First-principles data

Within DFT-r2SCAN, amorphous InGaZnO4 with one O atom replaced by N (O site with d(O–Ga) = 1.89 Å, d(O–Zn) = 2.02 Å, d(O–In) = 2.18 Å in the defect-free cell) (remark: a learned potential made the glass; not checked against measurements, and a related check on crystals missed; one site in one model) is found to have a reaction energy of filling the O vacancy (negative if favourable) (from ½N2, charge 0 when empty and -1 when filled, Fermi level at the conduction band minimum) of -0.43 eV and a reaction energy of filling the O vacancy (negative if favourable) (from ½N2, charge +2 when empty and -1 when filled, Fermi level at the conduction band minimum) of 0.18 eV.